DFT results

Compound  Symmetry  Theory  ΔE$_f$ [eV per atom]  lab value
NiV$_2$Te$_2$O$_{10}$  P$\bar{1}$, triclinic  r2SCAN+U  -1.74  -
Cu$_2$Al$_3$  P$\bar{3}$m1, trigonal  DFT (r2SCAN)  -0.19  -
NaPdPS$_4$  I4/mcm, tetragonal  DFT (r2SCAN)  -0.68  -
hexagonal trisodium phosphide  -  DFT (r2SCAN)  -0.47  formation enthalpy -32 kcal/mol (Na3As type)
dithallium carbonate  C2/m, monoclinic  r2SCAN+rVV10  -1.24  formation enthalpy -700 kJ/mol (298 K)
manganous bromide  P$\bar{3}$m1, trigonal  r2SCAN+U+rVV10  -1.26  formation enthalpy -384.9 kJ/mol (hexagonal, 298 K)
Ag$_3$SbS$_4$  Pmn2$_1$, orthorhombic  DFT (r2SCAN)  -0.18  -
LuBi$_2$O$_4$I  P4/mmm, tetragonal  DFT (r2SCAN)  -2.06  -
LaBi$_2$O$_4$I  P4/mmm, tetragonal  DFT (r2SCAN)  -2.05  -
HgBeTe₂  I4̄2d, #122  r2SCAN+rVV10  -0.30  -
Y$_2$RuO$_6$  P2$_1$/c, monoclinic  DFT (r2SCAN)  -2.55  -
Sb2Se3  R-3c  r2SCAN+rVV10  -0.17  Sb2Se3 (orthorhombic, Pnma): formation enthalpy -127.6 kJ/mol, or -0.2645 eV/atom (298 K)
NaZnAs  P4/nmm, tetragonal  DFT (r2SCAN)  -0.54  -
Mn$_4$P$_6$ON$_{12}$  I$\bar{4}$3m, cubic  DFT (r2SCAN)  -0.79  -
quadruple perovskite GdCu$_3$Fe$_4$O$_{12}$  -  r2SCAN+U  -1.61  -
MoCoP  Pnma, orthorhombic  DFT (r2SCAN)  -0.56  -